Calculated properties

## Mo₂SrSi₂C [P4/mmm]
PBEsol+DMFT results
highest long-lived on-site d-electron moment in the paramagnetic (PM) phase: 0.167 μB
largest instantaneous d-shell moment m_inst: 1.724 μB
m*/m_band: 1.148

## Zn4S2SeTe [Pm], +1.6% uniaxial strain along [100]
r2SCAN results
volume per atom: 23 Å³/atom

## InAcLi₂Se₃S [Cm]
HSE06 results
formation energy per atom: -1.5 eV atom⁻¹

## MgHgZn2Te4 [P3m1], -1% biaxial strain in the (0001) plane
PET-OMat-S (machine-learned potential) results
volume per atom: 32 Å³/atom

## ZnHgCdTe₃ [Cm]
PBEsol+D3(BJ) results
remark: doubtful: it includes the strain energy of another functional's geometry
formation energy per atom: -0.2 eV atom⁻¹

## AlGaS₃ [Cc]
r2SCAN+D3(BJ)-ATM results
volume per atom: 22 Å³/atom

## CaSrSb [I4/mmm]
BEEF-vdW results
remark: doubtful: the gap is so narrow that the bands may be inverted
electron band mass: 0.68 m_e

## GeSi₂ [P-3m1], +1% biaxial strain in the (0001) plane
GFN1-xTB (tight binding) results
volume per atom: 23 Å³/atom

## Ga₃InP₂As₂ [P3m1], at 4 GPa
r2SCAN results
remark: without LO-TO splitting
top zone-centre optical mode: 392 1/cm

## LiSeO₃F [C2/m]
SevenNet-l3i5+D3(BJ) (machine-learned potential) results
minimum optical phonon frequency ω_min at the Γ point (imaginary modes negative): 49.47 1/cm

## PtRhHf [Imm2]
PBEsol results
remark: without LO-TO splitting
top zone-centre optical mode: 172 1/cm

## Zn₂PtSrSi [I4mm]
r2SCAN results
volume per atom: 19 Å³/atom

## Sc₄ZnCdO₈ [F-43m]
HSE06+BSE results
RI at 589 nm (incl. excitons): 2.118

## MgSi₅ [P-6m2]
PBEsol results
ρ_0λ along c: 6.258 10⁻¹⁶ Ω m²

## InGa5Sb6 [P3m1]
r2SCAN results
remark: doubtful: the gap is so narrow that the bands may be crossed or inverted
calculated E_g: 0.1 eV

## Al3GaP2N2 [I4/mmm]
r2SCAN results
volume per atom: 13 Å³/atom

## Cu₂Ir₃CoBa₂ [Pm]
r2SCAN+rVV10 results
remark: doubtful: it includes the strain energy of another functional's geometry
formation energy per atom: -0.1 eV atom⁻¹

## ordered GaSb₀.₇₅As₀.₂₅ [P3m1]
optB86b-vdW results
volume per atom: 28 Å³/atom

## Al₂GaScN₄ [P2/m]
PBEsol on HSE06 bands with spin–orbit coupling results
300 K electron mobility averaged over x, y and z: 539.4 cm2/V·s
300 K hole mobility μ_p, avg. over crystal directions: 112.3 cm2/V·s

## Ti₂ZrY₃N₆ [C2/m]
AM05 results
average DOS within approximately ±0.4 eV of the Fermi level: 0.321 states/eV per atom

## GeCl₃ [R-3], on the lattice of SiCl3
HSE06+D3 results
average nearest-neighbor distance ⟨d_NN⟩: 2.121 Å
mean distance between the germanium site and the 3 closest atoms: 2.121 Å

## HgNa₄P₂ [R-3m]
GW (G0W0@r2SCAN) results
calculated E_g: 2.0 eV

## Al₂Pt₃Mo [P4/mmm]
PET-OMat-S (machine-learned potential) results
Hill shear modulus: 79.64 GPa
VRH Young's modulus: 211.6 GPa
elastic stiffness coefficient c11: 324.2 GPa
elastic stiffness coefficient c12: 124.5 GPa
elastic stiffness coefficient c13: 164.3 GPa
elastic stiffness coefficient c33: 295.6 GPa

## Al₄GaP₂As₃ [I-4m2], -1.5% uniaxial strain along [110]
PET-OMat-S (machine-learned potential) results
volume per atom: 22 Å³/atom